- monoclinic ZrPt2Se6 in C2/m: r2SCAN+rVV10 a-axis lattice constant 13.92 Å, b-axis length 3.744 Å, c 8.239 Å, volumetric mass density 7.666 g/cm^3, average nearest-neighbor distance ⟨d_NN⟩ 2.541 Å, angle between the a and c axes of the conventional cell 105.5 °
- monoclinic Zr2TiPd2Ni2As4 in Pm, (001) biaxial strain, ε = +3%: r2SCAN a-axis lattice constant 6.654 Å, b-axis length 3.952 Å, c 7.207 Å, volumetric mass density 7.539 g/cm^3, average nearest-neighbor distance ⟨d_NN⟩ 2.481 Å, shortest Ni–X distance (X in the first shell) 2.376 Å
- orthorhombic Cr3Al2B2 in Cmmm, (001) biaxial strain, ε = -1%: r2SCAN (remark: not the ground state) a-axis lattice constant 2.904 Å, b-axis length 16.95 Å, c 2.969 Å, volumetric mass density 5.263 g/cm^3, average nearest-neighbor distance ⟨d_NN⟩ 2.127 Å, shortest Al–X distance (X in the first shell) 2.241 Å
- orthorhombic Sn2Te2Se in Cmc21: PBEsol a-axis lattice constant 4.146 Å, b-axis length 23.54 Å, c 5.955 Å, volumetric mass density 6.532 g/cm^3, average nearest-neighbor distance ⟨d_NN⟩ 2.913 Å, shortest Se–X distance (X in the first shell) 2.796 Å
- Pd5AuGe3 in P63/mcm, at 2.5 GPa: r2SCAN a-axis lattice constant 7.435 Å, c 5.704 Å, volumetric mass density 11.52 g/cm^3, average nearest-neighbor distance ⟨d_NN⟩ 2.540 Å, average nearest-neighbor distance at the 9-coordinate Ge site 2.704 Å
- Al5As3Se3 in Pmm2, at 0.5 GPa: HSE06 a-axis lattice constant 3.937 Å, b-axis length 11.80 Å, c 5.648 Å, volumetric mass density 3.777 g/cm^3, average nearest-neighbor distance ⟨d_NN⟩ 2.395 Å, shortest As–X distance (X in the first shell) 2.436 Å
- trigonal In7Bi2 in P-31m: r2SCAN a-axis lattice constant 5.961 Å, c 8.171 Å, volumetric mass density 8.069 g/cm^3, average nearest-neighbor distance ⟨d_NN⟩ 3.329 Å
- orthorhombic Rb2PbTe2 in Ibam, (001) biaxial strain, ε = +0.75%: HSE06 a-axis lattice constant 8.545 Å, b-axis length 14.82 Å, c 7.619 Å, volumetric mass density 4.361 g/cm^3, average nearest-neighbor distance ⟨d_NN⟩ 3.370 Å, shortest Te–X distance (X in the first shell) 3.153 Å
- trigonal Al6Se5S in P3m1, at 1 GPa: HSE06+D3 a-axis lattice constant 3.682 Å, c 24.23 Å, volumetric mass density 3.436 g/cm^3, average nearest-neighbor distance ⟨d_NN⟩ 2.408 Å, shortest Al–X distance (X in the first shell) 2.339 Å, longest Al bond length in the first coordination shell 2.564 Å
- orthorhombic TiSi in Cmmm, uniaxially strained by +1% along [001]: r2SCAN a-axis lattice constant 3.642 Å, b-axis length 4.119 Å, c 3.843 Å, volumetric mass density 4.374 g/cm^3, average nearest-neighbor distance ⟨d_NN⟩ 2.647 Å, shortest Si–X distance (X in the first shell) 2.647 Å; vs experiment: unstrained TiSi (FeB type, Pnma): density 4.34 g/cm³
- monoclinic CuGe2As3 in Cc, at 0.5 GPa: r2SCAN a-axis lattice constant 6.830 Å, b-axis length 11.86 Å, c 6.848 Å, volumetric mass density 5.497 g/cm^3, average nearest-neighbor distance ⟨d_NN⟩ 2.367 Å, shortest Cu–X distance (X in the first shell) 2.334 Å
- rhombohedral Mo4ReS6Te4 in R3m, at 2 GPa: r2SCAN+D3(BJ) a-axis lattice constant 3.279 Å, c 95.24 Å, volumetric mass density 7.148 g/cm^3, average nearest-neighbor distance ⟨d_NN⟩ 2.482 Å, shortest Mo–X distance (X in the first shell) 2.401 Å, longest Mo bond length in the first coordination shell 2.696 Å
- cubic Cr3Co in Pm-3n: PBEsol a-axis lattice constant 4.432 Å, volumetric mass density 8.197 g/cm^3, average nearest-neighbor distance ⟨d_NN⟩ 2.282 Å, shortest Co–X distance (X in the first shell) 2.478 Å, longest Co bond length in the first coordination shell 2.478 Å
- hexagonal WC: r2SCAN a-axis lattice constant 2.912 Å, c 2.837 Å, volumetric mass density 15.61 g/cm^3, average nearest-neighbor distance ⟨d_NN⟩ 2.200 Å, shortest W–X distance (X in the first shell) 2.200 Å, longest W bond length in the first coordination shell 2.200 Å; vs experiment: a = 2.91, c = 2.84 Å (hexagonal), density 15.72 g/cm³ (hexagonal)
- monoclinic MnTiVO4 in Cm, (010) biaxial strain, ε = -0.8%: PBEsol a-axis lattice constant 10.28 Å, b-axis length 2.945 Å, c 5.273 Å, volumetric mass density 5.114 g/cm^3, average nearest-neighbor distance ⟨d_NN⟩ 1.976 Å, shortest O–X distance (X in the first shell) 1.966 Å
- InYSe2 in Cccm: r2SCAN a-axis lattice constant 3.627 Å, b-axis length 15.87 Å, c 7.302 Å, volumetric mass density 5.715 g/cm^3, average nearest-neighbor distance ⟨d_NN⟩ 3.052 Å